First-principles data

DFT-r2SCAN run on Al2FeRh [I4/mmm] finished: shear elastic modulus = 94 GPa, tensile modulus = 237 GPa